Calculated properties

formula	system	theory	remark	dissociation energy at 0 K [eV]
gas-phase dissociation Si(OMe)3(OEt)⁺ → Si(OMe)3 + OEt⁺ (rearranged)	-	ωB97M-V//ωB97X-D3(BJ)	not checked against measurements	2.16
removal of one neutral SiH3 fragment from the free AlH(SiH3)⁻ ion to leave AlH⁻	-	ωB97M-V//ωB97X-D3(BJ)	not checked against measurements	2.91
the gas-phase dissociation GaEtCl2⁻ → GaCl2 + C2H5⁻	-	ωB97M-V//ωB97X-D3(BJ)	not checked against measurements	4.42
gas-phase dissociation Zr(OtBu)2⁻ → Zr(OtBu) + OtBu⁻	-	ωB97M-V//ωB97X-D3(BJ)	not checked against measurements	3.91
the gas-phase dissociation ZnEt(tBu)⁻ → ZnEt + tBu⁻	-	ωB97M-V//ωB97X-D3(BJ)	not checked against measurements; the ion is at best metastable	2.27
gas-phase dissociation In(OiPr)⁻ → In⁻ + OiPr	-	ωB97M-V//ωB97X-D3(BJ)	not checked against measurements; an atom's spin-orbit lowering may be too small	3.38
GeH3F⁺(g) dissociating from its rearranged geometry to GeH2F⁺(g) and H(g)	-	ωB97M-V//ωB97X-D3(BJ)	not checked against measurements	1.70
gas-phase dissociation MoO2Cl2(OMe2)⁻ (in loosely held pieces) → MoO2Cl(OMe2) + Cl⁻	-	ωB97M-V//ωB97X-D3(BJ)	not checked against measurements	2.34
the gas-phase dissociation SnI3⁺ → SnI2 + I⁺	-	ωB97M-V//ωB97X-D3(BJ)	not checked against measurements	3.55
gas-phase dissociation InF3(PMe3)⁺ (in loosely held pieces) → InF3⁺ + PMe3	-	ωB97M-V//ωB97X-D3(BJ)	not checked against measurements	5.57
gas-phase dissociation BCl(OtBu)⁻ (in loosely held pieces) → B(OtBu) + Cl⁻	-	ωB97M-V//ωB97X-D3(BJ)	not checked against measurements	0.83
unimolecular decomposition of the isolated Co(SiH3)(CO) cation to Co(CO) + SiH3⁺	-	ωB97M-V//ωB97X-D3(BJ)	not checked against measurements; spin-contaminated	3.26
gas-phase dissociation AlCpCl2⁻ (rearranged) → AlCpCl + Cl⁻	-	ωB97M-V//ωB97X-D3(BJ)	not checked against measurements	1.91
gas-phase dissociation CF3CF2CHF2⁻ (much stretched) → CHF2CFCF3 + F⁻	parent molecule: 1,1,1,2,2,3,3-heptafluoropropane	ωB97M-V//ωB97X-D3(BJ)	not checked against measurements; the ion is at best metastable	1.46
gas-phase dissociation Si(nPr)Cl3⁺ → Si(nPr)Cl2⁺ + Cl	-	ωB97M-V//ωB97X-D3(BJ)	not checked against measurements	1.71
gas-phase dissociation MgH(OEt)⁺ → MgH⁺ + OEt	-	ωB97M-V//ωB97X-D3(BJ)	not checked against measurements; a structure keeps a stray imaginary mode	2.08
cleavage of free IrCl3⁺ into IrCl2 and Cl with the charge retained on the Cl fragment	-	ωB97M-V//ωB97X-D3(BJ)	not checked against measurements; a ground state's spin is unsure	5.74
the gas-phase dissociation SnF4(CO)⁺ (in loosely held pieces) → SnF4⁺ + CO	-	ωB97M-V//ωB97X-D3(BJ)	not checked against measurements; DFT may falsely share the charge between the ion's pieces	1.90
the gas-phase dissociation AlBr3(thf)⁻ (in loosely held pieces) → AlBr2(thf)⁻ + Br	thf: tetrahydrofuran	ωB97M-V//ωB97X-D3(BJ)	not checked against measurements	3.05
the gas-phase dissociation AsO2Cl⁺ → AsO2⁺ + Cl	-	ωB97M-V//ωB97X-D3(BJ)	not checked against measurements	1.55
gas-phase dissociation CuCp(C2H4)⁺ → CuCp⁺ + C2H4	-	ωB97M-V//ωB97X-D3(BJ)	not checked against measurements	1.82
gas-phase dissociation IrCp(CO)(PF3)⁺ → IrCp(PF3) + CO⁺	-	ωB97M-V//ωB97X-D3(BJ)	not checked against measurements; a ground state's spin is unsure	9.77
gas-phase dissociation Zr(OMe)4(OH2)⁺ → Zr(OMe)3(OH2)⁺ + OCH3	-	ωB97M-V//ωB97X-D3(BJ)	not checked against measurements	1.06
gas-phase dissociation InCpMe2⁺ → InMe2 + Cp⁺	-	ωB97M-V//ωB97X-D3(BJ)	not checked against measurements	3.48
the gas-phase dissociation IrCl⁻ → Ir⁻ + Cl	-	ωB97M-V//ωB97X-D3(BJ)	not checked against measurements; unsure, as CCSD(T) disagrees; includes a large, rough spin-orbit shift; a ground state's spin is unsure	3.97
gas-phase dissociation GeMe3F⁺ → GeMe2F⁺ + CH3	-	ωB97M-V//ωB97X-D3(BJ)	not checked against measurements	0.84
the gas-phase dissociation TiOF⁻ → TiO⁻ + F	-	ωB97M-V//ωB97X-D3(BJ)	not checked against measurements; a ground state's spin is unsure	6.03
the gas-phase dissociation Ti(SiCl3)Cl3⁻ → Ti(SiCl3)Cl2⁻ + Cl	-	ωB97M-V//ωB97X-D3(BJ)	not checked against measurements	4.51
gas-phase dissociation GaCl(OiPr)⁺ → GaCl + OiPr⁺ (rearranged)	-	ωB97M-V//ωB97X-D3(BJ)	not checked against measurements; the ion is at best metastable	-0.43
gas-phase dissociation BBr3(thf)⁺ → BBr3 + THF⁺	thf: tetrahydrofuran	ωB97M-V//ωB97X-D3(BJ)	not checked against measurements	1.24
the gas-phase dissociation ZrF4(NMe3)⁺ (in loosely held pieces) → ZrF3(NMe3) + F⁺	-	ωB97M-V//ωB97X-D3(BJ)	not checked against measurements	15.58
the gas-phase dissociation GaCl2(NEt2)⁺ → GaCl(NEt2) + Cl⁺	-	ωB97M-V//ωB97X-D3(BJ)	not checked against measurements	9.26